DFT results

With hybrid DFT (HSE06), we obtain for Cu2In2Te3S (C2) (remark: doubtful: it includes the strain energy of another functional's geometry) a CuInS2–CuInTe2 mixing energy (I-42d endmembers as reference) of 22.13 meV/atom.